At the r²SCAN+U level, Cu3MgFe8O16 (P-4m2) shows a bulk modulus of 173 GPa.